Simulation summary

With PBEsol, we obtain for the (110) surface of Heusler MnRh2Ge (Fm-3m) (4.3 Å film) a surface energy of 1.71 J/m2. Calculations on monoclinic Ge4S3Se5 (C2, No. 5) with PET-OMat-S (machine-learned potential) yield a shear modulus (Hill average) of 11.99 GPa and a Young's modulus (Hill average) of 29.17 GPa. Calculations on the (100) surface of monoclinic magnesium zinc oxide (Mg2Zn3O5) (C2/m, No. 12) (thickness t = 6.8 Å) with PBE yield a mean distance to the nearest neighbour of 2.039 Å, a distance between the film's outermost nuclei of 7.072 Å and a shortest distance between two atoms of 2.028 Å. With PBEsol+D3, we obtain for the (010) surface of monoclinic In4GaAs2Sb3 (Cm, No. 8) (thickness t = 8.9 Å) (remark: doubtful: it includes the strain energy of another functional's geometry) a surface energy of 0.60 J/m2. With PBE+D3(BJ), we obtain for K2MgH2F2 (I4/mmm) (remark: without LO-TO splitting) a top optical phonon of 1102 cm-1. Calculations on a neutral Ni-on-Al antisite (site 2 of 4) in NiCu2Al4 (R3m) (28-atom cell) with r2SCAN yield a density of states within about 0.4 eV of the Fermi level of 0.458 states/eV per atom. Calculations on a neutral Al-on-Ga antisite (Al_{Ga}) (site 2 of 3) in monoclinic indium gallium aluminum arsenide (InGa3AlAs5) (Cm, No. 8) (simulation box of 30 atoms) with PBE yield a mean outward shift of the defect site's first shell of neighbours of -0.008 Å and a largest shift of a host atom of 0.009 Å. With r2SCAN, we obtain for the (11-20) surface of rhombohedral perovskite BiAlO3 (thickness t = 5.4 Å) an electron affinity of 1.85 eV. With r2SCAN+rVV10, we obtain for monoclinic aluminum tantalum niobium oxide (Al2TaNbO8) (Cm, No. 8) (remark: doubtful: it includes the strain energy of another functional's geometry) an energy of formation of -2.93 eV/atom. With PBE, we obtain for an Ag-for-Cu substitution (Ag_{Cu}) in rhombohedral copper gallium telluride (CuGaTe2) (R-3m, No. 166) (sublattice concentration 1/7) a density of states within about 0.4 eV of the Fermi level of 0.548 states/eV per atom. Calculations on a neutral Te-on-Se antisite in a sheet of WSeTe (36-atom cell, from the pure elements) with PET-OMAD-S (machine-learned potential) yield a defect formation energy of 0.70 eV. Calculations on neutral H at an interstitial site (H_{i}) in bixbyite In2O3 (simulation box of 40 atoms) with PBE yield a largest shift of a host atom of 0.373 Å. Calculations on monoclinic Al2In2GaP3As2 (Pm, No. 6) with PBE (remark: doubtful: it includes the strain energy of another functional's geometry) yield an energy of mixing from In4GaP3As2 and Al4GaP3As2 in the R3m structure of 7.306 meV/atom. With PBE, we obtain for the (110) surface of tetragonal CrAu4 intermetallic (I4/m, No. 87) (thickness t = 4.6 Å) a mean distance to the nearest neighbour of 2.769 Å, a distance between the film's outermost nuclei of 3.334 Å and a shortest distance between two atoms of 2.753 Å. With LDA, we obtain for monoclinic Al2In4N3P3 (Cm, No. 8) a density of states within about 0.4 eV of the Fermi level of 0.114 states/eV per atom. With SevenNet-0 (machine-learned potential), we obtain for the (100) surface of tetragonal Cd3SeTe2 (I-4m2, No. 119) (thickness t = 4.5 Å) a surface energy of 0.14 J/m2. Calculations on monoclinic Ti2GeSi3 (C2, No. 5) with PBEsol yield a lattice constant a of 4.814 Å, a lattice constant b of 8.274 Å, a lattice constant c of 4.910 Å, a density of 4.921 g/cm³, a mean distance to the nearest neighbour of 2.545 Å and a mean distance from Si to its 10 nearest neighbours of 2.680 Å. Calculations on the (110) surface of chalcopyrite CuGaS2 (I-42d) (11.3 Å film) with r2SCAN (remark: doubtful) yield a shortest distance between two atoms of 2.168 Å. With PBE, we obtain for In3Ga3TeSe5 (Pm) a density of 6.014 g/cm³, a mean distance to the nearest neighbour of 2.848 Å, a lattice constant a of 7.087 Å, a lattice constant b of 4.131 Å, a lattice constant c of 10.15 Å and a β of the conventional cell of 90.40 °. Calculations on tetragonal HfSiO4 (I-4m2, No. 119) with PBEsol yield a mean electron mass of 1.65 m_e. Calculations on orthorhombic ThAu intermetallic (Cmcm, No. 63) with r2SCAN+SOC yield a density of states within about 0.4 eV of the Fermi level of 0.938 states/eV per atom. With PBE, we obtain for a neutral Zr vacancy (V_{Zr}) in tetragonal ZrOS (P4/nmm, No. 129) (simulation box of 24 atoms) a mean outward shift of the defect site's first shell of neighbours of 0.175 Å and a largest shift of a host atom of 0.176 Å. Calculations on the (11-20) surface of trigonal gallium aluminum nitride (GaAlN2) (P3m1, No. 156) (thickness t = 7.9 Å) with LDA yield an ionization energy of 5.98 eV. With r2SCAN, we obtain for the (010) surface of orthorhombic iridium palladium germanide (IrPdGe2) (Pmc21, No. 26) (thickness t = 12.4 Å) a density of states within about 0.2 eV of the Fermi level of 0.208 states/eV per atom. Calculations on cubic Cs2PbGeCl6 (Fm-3m, No. 225) with PBEsol (remark: doubtful) yield a mean electronic relative permittivity of 5.018 and a long-wavelength refractive index (mean over directions) of 2.240. Calculations on monoclinic Al2Ga6PAs7 (Cm, No. 8) with r2SCAN yield an energy of mixing from Ga8PAs7 and Al8PAs7 in the Cm structure of 4.634 meV/atom. With PBE, we obtain for orthorhombic Pd2GeSi (Pmc21, No. 26) an energy of formation of -0.48 eV/atom. With PW91, we obtain for orthorhombic titanium tantalum niobium silicide (Ti6TaNbSi8) (Cmmm, No. 65) (remark: doubtful: it includes the strain energy of another functional's geometry) an energy of formation of -0.44 eV/atom. Calculations on the (0001) surface of D019 WCo3 (P63/mmc) (8.1 Å film) with PBE yield a density of states within about 0.2 eV of the Fermi level of 0.950 states/eV per atom, a spin polarisation near the Fermi level of -48.67 % and a largest spin moment on one atom of 0.624 μB. Calculations on the (010) surface of monoclinic LiSbSe2 (Cm, No. 8) (thickness t = 8.6 Å) with HSE06@PBE yield an ionization energy of 5.22 eV. With PBEsol, we obtain for a neutral Sc vacancy (V_{Sc}) in rhombohedral scandium gallium aluminum oxide (ScGa2AlO6) (R3, No. 146) (simulation box of 40 atoms) a mean outward shift of the defect site's first shell of neighbours of 0.120 Å and a largest shift of a host atom of 0.343 Å. Calculations on monoclinic titanium tin sulfide (TiSnS4) (C2/m, No. 12) with rev-vdW-DF2 yield a density of states within about 0.4 eV of the Fermi level of 0.219 states/eV per atom.